LuOH (space group R-3m, No. 166)
functional: GGA-PBEsol
bulk elastic modulus: 126 GPa

V10Fe (space group C2/m)
functional: r²SCAN
bulk elastic modulus: 204 GPa